Simulation summary

* RuNi3Cu2 (11-20) surface in P3m1, no. 156, slab thickness = 7.6 Å: BEEF-vdW D(E) averaged from about 0.2 eV below to about 0.2 eV above E_F 1.277 states/eV per atom, spin polarization around the Fermi energy -45.44 %, maximum site-projected spin moment 0.724 Bohr magnetons
* MgCu2In in P63/mmc, (11-20) surface, 10.9 Å film: hybrid DFT (HSE06) (remark: doubtful) D(E) averaged from about 0.2 eV below to about 0.2 eV above E_F 0.332 states/eV per atom
* NbTe2 in P63/mmc, sheet, 2 layers: HISS D(E) averaged from about 0.2 eV below to about 0.2 eV above E_F 0.666 states/eV per atom
* Ti2Al5 (100) surface in C2/m, no. 12, slab thickness = 17.0 Å: DFT-LDA D(E) averaged from about 0.2 eV below to about 0.2 eV above E_F 0.766 states/eV per atom
* LaIrSbO in P4/nmm, no. 129: hybrid DFT (HSE06) D(E) averaged from about 0.2 eV below to about 0.2 eV above E_F 0.258 states/eV per atom
* Sc4AgCu2Ga in R-3m, (10-10) surface, 6.7 Å film: DFT (PBEsol) D(E) averaged from about 0.2 eV below to about 0.2 eV above E_F 0.986 states/eV per atom
* BaNiGa2 in R-3m, no. 166: r2SCAN-L D(E) averaged from about 0.2 eV below to about 0.2 eV above E_F 0.783 states/eV per atom, mean Fermi speed 4.182 10⁵ m/s
* Ta2Pt in I4/mmm, (101) surface, 13.7 Å film: WC D(E) averaged from about 0.2 eV below to about 0.2 eV above E_F 0.829 states/eV per atom
* Rb4Hg2O (110) surface in C2/m, no. 12, slab thickness = 12.3 Å: DFT-LDA D(E) averaged from about 0.2 eV below to about 0.2 eV above E_F 0.449 states/eV per atom
* FeAu4, thin film exposing the (101) face, thickness ≈ 8 Å, indexed as {551} in the underlying cubic cell, Ag substituted for the outermost Au: DFT (PBEsol) D(E) averaged from about 0.2 eV below to about 0.2 eV above E_F 0.646 states/eV per atom, spin polarization around the Fermi energy -43.21 %, maximum site-projected spin moment 3.009 Bohr magnetons
* Ti4Al3, thin film exposing the (0001) face, ~11 Å thick, outermost Al replaced by Si: DFT (r2SCAN) (remark: doubtful: the cells may be in different spin or electronic states, so their differences needn't come from the stated change) D(E) averaged from about 0.2 eV below to about 0.2 eV above E_F 0.658 states/eV per atom
* Sc2HfGe2 (100) surface in P4/mbm, no. 127, slab thickness = 14.2 Å: DFT (PBEsol) D(E) averaged from about 0.2 eV below to about 0.2 eV above E_F 1.212 states/eV per atom